First-principles data

Calculations on a sheet of monoclinic HfZr2Se2Te4 (Cm, No. 8) (2 monolayers) with LDA yield a density of electronic states g(E) within roughly 0.2 eV on either side of the Fermi level of 0.230 states/eV per atom.

With LDA, we obtain for tetragonal MgAg2Cu (I-4m2, No. 119) a density of electronic states g(E) within roughly 0.2 eV on either side of the Fermi level of 0.288 states/eV per atom and a Fermi velocity averaged over the Fermi surface of 12.51 10⁵ m/s.

With LDA, we obtain for the (101) surface of Mo2Ni (I4/mcm) (5.5 Å film) a density of electronic states g(E) within roughly 0.2 eV on either side of the Fermi level of 1.110 states/eV per atom.

With r2SCAN, we obtain for monoclinic CrRu2 (C2/m, No. 12) a density of electronic states g(E) within roughly 0.2 eV on either side of the Fermi level of 0.978 states/eV per atom.

Calculations on YZnNiGe2 (I-4m2) with PBEsol yield a density of electronic states g(E) within roughly 0.2 eV on either side of the Fermi level of 0.224 states/eV per atom, a G_VRH of 56.72 GPa, a VRH Young's modulus of 145.9 GPa, an elastic tensor component C11 of 185.5 GPa, an elastic tensor component C12 of 64.55 GPa and an elastic tensor component C13 of 81.46 GPa.

Calculations on a cubic V2MoCr(110) slab (Fm-3m, No. 225) (6.3-Å-thick slab) with r2SCAN yield a density of electronic states g(E) within roughly 0.2 eV on either side of the Fermi level of 1.216 states/eV per atom.

Calculations on rhombohedral RhPt3 (R-3m, No. 166) with mBEEF yield a density of electronic states g(E) within roughly 0.2 eV on either side of the Fermi level of 1.703 states/eV per atom and a Fermi velocity averaged over the Fermi surface of 3.748 10⁵ m/s.

Calculations on a tetragonal Zr2MoAu(110) slab (P4/mmm, No. 123) (7.2-Å-thick slab) with HSE06 yield a density of electronic states g(E) within roughly 0.2 eV on either side of the Fermi level of 0.670 states/eV per atom.

With LDA, we obtain for a tetragonal CrIr4(001) slab (I4/m, No. 87) (9.4-Å-thick slab) a density of electronic states g(E) within roughly 0.2 eV on either side of the Fermi level of 1.169 states/eV per atom, a near-EF spin polarization of 8.33 % and a maximum atom-resolved spin moment of 3.031 μ_B.

Calculations on monoclinic NbMoAl6 (C2/m, No. 12) with HSE06 yield a density of electronic states g(E) within roughly 0.2 eV on either side of the Fermi level of 0.114 states/eV per atom, a near-EF spin polarization of 12.61 % and a maximum atom-resolved spin moment of 0.595 μ_B.

With PBEsol, we obtain for a (111) film of SrTl3 (with a thickness of about 8 Å) (remark: doubtful: the k-mesh, or the interpolation on it, may be too coarse) a density of electronic states g(E) within roughly 0.2 eV on either side of the Fermi level of 0.760 states/eV per atom.

Calculations on a hexagonal Pd6Ge2Sb(10-10) slab (P-62m, No. 189) (6.2-Å-thick slab) with optB88-vdW yield a density of electronic states g(E) within roughly 0.2 eV on either side of the Fermi level of 0.324 states/eV per atom.

Calculations on a (10-10) film of Ca2MgRh3 (about 10 Å thick (on the ordered crystal's own axes), with La for the outermost Ca) with PBEsol yield a density of electronic states g(E) within roughly 0.2 eV on either side of the Fermi level of 0.761 states/eV per atom.

With HSE06, we obtain for the (010) surface of La2AgCu (Pmn21) (7.5 Å film) a density of electronic states g(E) within roughly 0.2 eV on either side of the Fermi level of 0.619 states/eV per atom.

With vdW-DF3-opt2, we obtain for the (010) surface of Sc5S6 (C2/m) (5.4 Å film) a density of electronic states g(E) within roughly 0.2 eV on either side of the Fermi level of 0.469 states/eV per atom.

Calculations on a rhombohedral CuAl4(11-20) slab (R-3m, No. 166) (11.2-Å-thick slab) with PBEsol yield a density of electronic states g(E) within roughly 0.2 eV on either side of the Fermi level of 0.407 states/eV per atom.

With optPBE-vdW, we obtain for trigonal Pd2Ni2AgIn5 (P3m1, No. 156) a density of electronic states g(E) within roughly 0.2 eV on either side of the Fermi level of 0.433 states/eV per atom.

Calculations on cubic YZrZn2 (Fm-3m, No. 225) with HSE06 yield a density of electronic states g(E) within roughly 0.2 eV on either side of the Fermi level of 0.659 states/eV per atom and a Fermi velocity averaged over the Fermi surface of 3.513 10⁵ m/s.

With r2SCAN, we obtain for a trigonal Au3CuIn2Sn6(10-10) slab (P-3m1, No. 164) (3.8-Å-thick slab) a density of electronic states g(E) within roughly 0.2 eV on either side of the Fermi level of 0.555 states/eV per atom.

Calculations on the (110) surface of Sc4TiN5 (I4/mmm) (6.6 Å film) with PBEsol yield a density of electronic states g(E) within roughly 0.2 eV on either side of the Fermi level of 0.171 states/eV per atom.

Calculations on a tetragonal Sc3AgIn2(110) slab (P4/mmm, No. 123) (4.7-Å-thick slab) with HISS yield a density of electronic states g(E) within roughly 0.2 eV on either side of the Fermi level of 0.793 states/eV per atom.

Calculations on a monoclinic Hf2CuGe(100) slab (P21/m, No. 11) (9.9-Å-thick slab) with HSEsol yield a density of electronic states g(E) within roughly 0.2 eV on either side of the Fermi level of 0.376 states/eV per atom.

Calculations on an orthorhombic ScTeSe(010) slab (Cmcm, No. 63) (21.7-Å-thick slab) with LDA (remark: doubtful) yield a density of electronic states g(E) within roughly 0.2 eV on either side of the Fermi level of 0.629 states/eV per atom.

With r2SCAN, we obtain for rhombohedral K4PdAs2 (R-3m, No. 166) a density of electronic states g(E) within roughly 0.2 eV on either side of the Fermi level of 0.856 states/eV per atom.